First-principles data

Formula, Symmetry, Case, Method, Average electron effective mass [m_0]
Zr2TiGeO8, Cm, +1% biaxial strain in the (100) plane, DFT-r2SCAN, 1.48